| Crystal | Space group | System | Method | Remark | Mean lattice thermal conductivity at 300 K by the Boltzmann equation in HSE06 [W/(m K)] | Lattice thermal conductivity in its worst direction at 300 K by the Boltzmann equation in HSE06 [W/(m K)] | Ratio of the best direction's lattice thermal conductivity to the worst's at 300 K by the Boltzmann equation in HSE06 | Mean width of the phonons, as a share of their frequency, at 300 K by the Boltzmann equation in HSE06 [%] | Share of the lattice thermal conductivity that is tunnelling between modes at 300 K by the Boltzmann equation in HSE06 [%] |
|---|---|---|---|---|---|---|---|---|---|
| Ag2CdSnTe4 | I-42m, No. 121 | temperature: 300 | Boltzmann equation in the hybrid HSE06+D3 | - | 0.974 | 0.80 | 1.32 | 4.56 | 10.87 |
| ZrOTe | P4/nmm, No. 129 | temperature: 300 | Boltzmann equation in the hybrid HSE06+D3 | relaxed again to a c axis 8% shorter than its try's | 11.32 | 2.81 | 5.55 | 1.26 | 0.93 |